DFT results

1:1 complex formation in water (MoO(OH)$_3$(H$_2$O) + HF ⇄ MoOF(OH)$_2$(H$_2$O)$_2$)
functional: ωB97M-V/C-PCM//B3LYP-D4 with no outer waters
remark: not checked against measurements, and ωB97M-V/SMD's mean absolute error on binding constants is 8.1 log units
log10 equilibrium constant (25 °C): 6.6

amorphous indium zinc oxide with an atomic In:Zn ratio of 1:5, O atom (bonded to 1 In and 2 Zn; to 1 In and 3 Zn without the defect; 2.94 Å from the defect) at an O vacancy (charge 0; the missing O was bonded to 1 In and 3 Zn; nearest metals Zn at 1.6 Å, Zn at 1.7 Å, In at 2.2 Å, Zn at 2.6 Å and Zn at 3.1 Å)
functional: r2SCAN
remark: not checked against measurements; a learned potential made the glass; with the core hole its sign may differ
O 1s binding energy shift in the initial-state approximation, relative to the O mean in the pristine film: -0.09 eV
defect-induced initial-state shift in the O 1s binding energy of the same atom: 0.00 eV

amorphous Ta$_2$O$_5$ with 4.7 OH/nm², inhibitor layer of pyridine (bound by pyridine → pyridine*), 1.27 nm² cell, 0.8 molecules per nm²
functional: transition-state theory on rev-vdW-DF2//r²SCAN+rVV10
remark: r2SCAN+rVV10 missed its lab check on layers' densities and losses; one patch of a glass that a learned potential made; the slab has a lower form
log10 of the molecular desorption rate constant in s⁻¹ at 150 °C: 2.0
log10 of the molecular desorption rate constant in s⁻¹ at 250 °C: 4.9
log10 of the molecular desorption rate constant in s⁻¹ at 350 °C: 6.8
log10 of the molecular desorption rate constant in s⁻¹ at 450 °C: 8.2

monoclinic hafnium dioxide, C dopant on an O site complexed with a N dopant on an O site, charge +1, on the O site with 3 Hf at 2.04 to 2.14 Å, atom: Hf with 5 O at 2.10 to 2.16 Å, 1 N at 2.12 Å and 1 C at 2.31 Å, 2.1 Å from the defect
functional: r²SCAN ΔSCF
remark: such values missed their lab check, which had only other elements; the frozen core may make Hf's shifts 10 to 20% too large
Hf 4f binding energy shift with respect to the pristine bulk: -0.46 eV
initial-state Hf 4f binding-energy shift with respect to the pristine crystal: -0.11 eV
final-state contribution to the Hf 4f core-level shift relative to the perfect crystal: -0.35 eV

shorted capacitor of monoclinic (P21/c) ZrO2 (001) between Ti-ended TiN(111) electrodes, 8 cation planes thick, clamped to the polar phase's lattice, twofold axis a along the polar phase's long axis, rock-salt TiN strained to fit the film, abrupt single-domain model
functional: r²SCAN+rVV10
remark: not checked against measurements
zero-field OOP polarization of the mid-film geometry (ref. cubic fluorite): 0.0 μC cm⁻²
D at the film center: 0.0 μC cm⁻²
out-of-plane strain at the film centre with respect to bulk constrained to the same in-plane lattice: 1.3 %

zinc-blende Ge$_{0.5}$Si$_{0.5}$, Bi dopant on a Si site, ordered model, charge +1, no free-carrier scattering, 1e20 defects/cm³
functional: PBEsol (partly with r²SCAN force constants) + T-matrix and Boltzmann transport
remark: the same calculation in r2SCAN missed its lab check on dopants that give free carriers; from a small supercell, whose images affect the defect strongly; the real, disordered material conducts heat much less well
lattice contribution to thermal conductivity at 300 K including boundary scattering with L$_b$ = 20 nm: 7.55 W/(m·K)
lattice contribution to thermal conductivity at 300 K including boundary scattering with L$_b$ = 100 nm: 15.2 W/(m·K)
lattice contribution to thermal conductivity at 300 K including boundary scattering with L$_b$ = 1000 nm: 23.6 W/(m·K)

Int2 (Si(OSiH$_3$)F$_2$-OSiH$_3$ + HF, Si–O cleavage, SiO$_2$ cluster model, aq.), 2 further explicit waters, etchant at 1 mol/L, associative path; at this point: adduct
functional: B3LYP-D4/C-PCM
interatomic distance r(Si-O) for the bond to the departing group: 1.853 Å

α-Al$_2$O$_3$(0001) bearing 15.3 bridging OH groups per nm², after uptake of 0.7 HCl per nm², 1.37 nm² cell
functional: r²SCAN+rVV10
broken backbonds per supercell: 0.0

the gas-phase ion-pair formation e⁻ + SrBr2 → SrBr⁺ + Br⁻ + e⁻
functional: ωB97M-V//ωB97X-D3(BJ)
remark: not checked against measurements
thermochemical reaction threshold ΔE(0 K): 6.61 eV

β-Si3N4(0001) with 6.0 NH2 and 6.0 NH per nm², etch step (*N)2(*NH)SiF + H2O(g) → (*N)2SiF(OH)···*NH2 (H2O adding across the Si-N back bond (to *NH)), 1.50 nm² cell
functional: transition-state theory on rev-vdW-DF2//r²SCAN+rVV10
remark: r2SCAN+rVV10 missed its lab check on barriers
log10 of the gas-surface reaction rate per open site in s⁻¹ at 1 Torr and 25 °C, gas phase as the initial state: -19.0
log10 of the gas-surface reaction rate per open site in s⁻¹ at 1 Torr and 250 °C, gas phase as the initial state: -10.2
log10 of the gas-surface reaction rate per open site in s⁻¹ at 1 Torr and 600 °C, gas phase as the initial state: -5.4
log10(k/s⁻¹) from the adsorbed state at 25 °C: -15.1
log10(k/s⁻¹) from the adsorbed state at 250 °C: -4.0
log10(k/s⁻¹) from the adsorbed state at 600 °C: 1.9

non-crystalline In–Ga–Zn oxide with [In]:[Ga]:[Zn] = 2:1:3, Ga atom (bonded to 4 O; to 5 O without the defect; 2.29 Å from the defect) at an O vacancy holding one H (charge +1; as H on metal; the missing O was bonded to 2 In, 1 Ga and 1 Zn; nearest metals In at 2.1 Å, In at 2.3 Å, Ga at 2.3 Å, Zn at 3.0 Å and Zn at 3.4 Å)
functional: LAK on r²SCAN geometries
remark: such values missed their lab check; a learned potential made the glass
nuclear quadrupole coupling constant C_Q of ⁷¹Ga: 24.7 MHz

individual copper atom adsorbed on W(110) bearing a (2×1) adlayer of oxygen in threefold-coordinated hollows at half-monolayer coverage
functional: r²SCAN+rVV10
shortest distance to an W atom at the most stable adsorption site: 2.54 Å
elevation above the unadsorbed surface's outermost atom at the energetically lowest site: 0.77 Å
q$_{Bader}$ at the most stable adsorption site: -0.02 e
absolute Hirshfeld spin moment of the adatom at its most stable site: 0.00 μB

polar orthorhombic (Pca21) Hf$_{0.5}$Zr$_{0.5}$O$_2$ with La on 6.25% of the cation sites and compensating vacancies on 1.56% of the O sites, clamped to the polar phase's (001) plane at -3% biaxial strain, in its own lowest orientation, one quasi-random Hf15Zr15La2O63 cell
functional: HSE06 on r²SCAN+rVV10 geometries
remark: not checked against measurements
ΔE vs. polar Pca21 film: -59.7 meV per formula unit

dissociative electron attachment to gas-phase IrH$_2$F$_2$ yielding F⁻ and IrH$_2$F
functional: ωB97M-V//ωB97X-D3(BJ)
remark: not checked against measurements
thermochemical reaction threshold ΔE(0 K): 0.80 eV

bare anatase TiO$_2$(101), etch step (*F)(*O)TiF3 → the surface without it + TiF4(g) (TiF4 leaving; once the site has reacted with 4 HF), 1.16 nm² cell
functional: RPBE//r²SCAN+rVV10
remark: not checked against measurements
ΔE$_{rxn}$ including desorption of the products: 0.14 eV

aqueous [Ba(H3SiO4)(H2O)7]⁺, dodecahedral, singlet, ligand bound by 1 OH, protonated at O ×2 and coordinated O; ligand, in any protonation state: silicate
functional: B3LYP-D4/C-PCM with no outer waters
harmonic wavenumber of the highest-frequency mode: 3848 cm-1

H-terminated Si(111) with one H per top-layer Si atom, etch step (*Si)3SiCl + Cl2(g) → (*Si)2SiCl2 + *SiCl (Cl2 breaking the Si-Si back bond), 1.15 nm² cell
functional: r²SCAN+rVV10
remark: a ligand bridges two atoms, which the equation doesn't show; other bonds change too
ZPE correction to the reaction energy (separated reactants → product): 0.03 eV

post-reaction complex for the gas-phase silyl transfer MoBr$_4$ + Si$_2$H$_6$ → Mo(SiH$_3$)Br$_3$ + SiH$_3$Br, triplet
functional: ωB97X-D3(BJ)
entropy change from the isolated reactants at 298 K and 1 bar: -132.0 J/(mol K)
Hirshfeld charge of the first reactant fragment: 0.00 e
sum of atomic spin populations over the first reactant: 1.95

decomposition CH$_3$C(CH)O* → CH$_3$C(C)O* + H* over MnP-structured RhSi (011), Si termination, axes b < a < c
functional: RPBE//rev-vdW-DF2
forward activation barrier from the adsorbed reactant: 1.51 eV

the reaction H2O* + O* → 2 OH* on Si-terminated tetragonal MoSi2(112) precovered with 14.5 O per nm², 1.24 nm² cell
functional: r²SCAN+rVV10//rev-vdW-DF2
remark: the same calculation in rev-vdW-DF2 missed its lab check on clean surfaces' barriers; the layer has a lower arrangement that the search missed; the surface itself rearranges; the layer rearranges into a lower form than its reference; may include a further rebuilding of the surface
transition-state energy relative to that on the clean surface, both referenced to the gas phase: -0.42 eV

second intermediate in the aqueous cleavage of the Si-O bond of Si(OH)3-OPO(OH)2 (a cluster model of phosphosilicate glass) by acid hydrolysis with H3O⁺, 3 further explicit waters, etchant at 1 mol/L, associative path; at this point: adduct
functional: ωB97M-V/SMD//B3LYP-D4
WBI(Si–O_leaving): 0.47
IAO charge on the central Si atom: 1.89 e
charge of the departing O atom in the intrinsic atomic orbital basis: -0.98 e

elementary step SiHCl$_2$* + * → SiCl$_2$* + H* on tetragonal WSi$_2$(112) with Si termination
functional: RPBE//rev-vdW-DF2
remark: not checked against measurements
reaction energy E$_{rxn}$, non-interacting separate adsorbates: -0.14 eV

Σ17 (334)[1-10] symmetric tilt grain boundary in bcc Nb
functional: LAK + Landauer transport
remark: the same calculation in r2SCAN missed its lab check
area-normalized resistance: 0.524 fΩ m²
mean electron reflectivity: 49.2 %
ballistic Landauer conductance per unit area: 0.9386 ×10¹⁵ S/m²

gas-phase dissociation YCl3(NCMe)⁻ → YCl2(NCMe) + Cl⁻, NCMe: acetonitrile
functional: ωB97M-V//ωB97X-D3(BJ)
remark: not checked against measurements
dissociation energy (T = 0 K): 2.95 eV

unimolecular decomposition GeF$_4$⁻ → F⁻ + GeF$_3$ in vacuum
functional: ωB97M-V//ωB97X-D3(BJ)
remark: not checked against measurements
dissociation energy (T = 0 K): 3.36 eV

InHCl⁻ formation by electron attachment to gas-phase InH$_2$Cl with loss of a neutral hydrogen atom
functional: PBE0-D3(BJ)//ωB97X-D3(BJ)
remark: not checked against measurements
thermochemical reaction threshold ΔE(0 K): 0.68 eV

gas-phase reaction ZnEt2 + H2O → ZnEt(OH) + C2H6
functional: ωB97M(2)//PBE0-D3(BJ)
remark: not checked against measurements
molar enthalpy of reaction, Δ_rH_m, at 298 K: -77.7 kJ/mol

one Ru atom on free-standing monolayer 1H-NbS2 with two S vacancies, one in each face and as close as they can be, where it lands
functional: rev-vdW-DF2
remark: the same calculation in r2SCAN+rVV10 missed its lab check
out-of-plane distance from the center plane of the sheet: 1.18 Å

free-standing 2H-WSe$_2$ monolayer with Cr at the W site
functional: rev-vdW-DF2
remark: its spin or shape changed in this method; not checked against measurements
neutral formation energy from bcc Cr and bcc W: 0.35 eV

the gas-phase dissociative electron attachment e⁻ + Ga(O)Me → GaMe + O⁻
functional: r²SCAN-D4//ωB97X-D3(BJ)
remark: not checked against measurements
thermochemical reaction threshold ΔE(0 K): 3.10 eV

the third transition state in the aqueous cleavage of the Si-N bond of Si(NH2)2F-NHSiH3 (a cluster model of silicon nitride) by OH⁻, 1 further explicit water, etchant at 1 mol/L, associative path; at this point: Si-N breaks and H transfer
functional: B3LYP-D4/C-PCM
interatomic distance r(Si-N) for the bond to the departing group: 2.368 Å
imaginary frequency magnitude: 139 cm-1

polar orthorhombic (Pca21) HfO2 with Gd on 3.12% of the cation sites, Sc on 3.12% of the cation sites and compensating vacancies on 1.56% of the O sites, stress-free, one quasi-random Hf30GdScO63 cell, uniform polarization reversal with the polar and spacer layers swapping roles
functional: LDA
remark: not checked against measurements; the band's highest image may be no saddle; another path to the same state is lower
polarization reversal barrier: 139.7 meV per formula unit